Calculated properties

La6TcO12 (space group R-3) by r2SCAN meta-GGA → density 6.15 g/cm3, cohesive energy per atom 6.64 eV/atom
TiPt6Sn (space group R-3m) by r2SCAN meta-GGA → density 17.68 g/cm3, energy above the convex hull of competing phases 38 meV/atom, cohesive energy per atom 5.88 eV/atom, Fermi-level density of states 0.19 per eV per atom